Calculated properties

According to r2SCAN, Na2MnRhP2 (P4/nmm) has a density of 4.06 g cm⁻³, an energy above the convex hull of competing phases of 13 meV per atom, a cohesive energy (E_coh) of 3.63 eV atom⁻¹ and a Fermi-level density of states of 0.51 per eV per atom.